formula; symmetry; system; theory; remark; substitution energy [eV]
Ge2Si3C3; Pm; Ga substituting for Ge (site 2 of 2), 1 in 8; r²SCAN; -; -1.36
AgAuCa2; Fm-3m; Pd_Au defect, 1/8 substitution; HSE06; -; -0.06
KNbO3; Fd-3m, No. 227; Rb on the K site, 1-in-8 replacement; PET-MAD-S 1.6 (machine-learned potential); -; 0.13
MgTi5Ni6; C2/m; Hf substituting for Ti (site 2 of 3), 1 in 10; PBEsol; -; 0.04
TlSbP2S6; P2_1; In_Tl defect, 1/4 substitution; HSE06; -; 0.46
Li4SeO5; C2/c; vanadium replacing Se, 1/4 substitution; r²SCAN; -; -4.77
MgS2O7; P-1; Se substituting for S (4-fold site), 1 in 8; r²SCAN; -; 3.38
Ni4Ti5P4; P-1; Pt_Ni defect, 1/8 substitution; PET-OMat-S (machine-learned potential); -; 0.32
InTlNa2S4; P2/m; Zn_Tl defect, 1/4 substitution; r2SCAN+D3(BJ); -; 0.19
Al2RhRu2Nb; P4mm; Ag_Ru defect (14-fold site), 1/8 substitution; HSE06; -; 2.48
Sc2AsSb; R-3m; Ge_Sb defect, 1/7 substitution; PET-MAD-S 1.6 (machine-learned potential); -; 0.96
θ-tantalum(III) nitride; -; K_Ta defect, 1/18 substitution; BEEF-vdW; doubtful: it includes the strain energy of another functional's geometry; 7.08